Computed values

Task: estimate the DFT-PBEsol result for interfacial diffusion of Zn along the N-terminated Rh(111)–TiN(111) coincidence boundary (near-coincidence 16:13 cell, rotated through 13.9°, TiN layer under -0.4% and -0.4% in-plane strain) (remark: the same calculation in r2SCAN missed its lab check; an idealized interface).
Answer: energy of the substitutional Zn above the most stable state of Zn there 0.00 eV and energy of the pair of substitutional Zn and a vacancy on Rh sites above the most stable state of Zn there 0.71 eV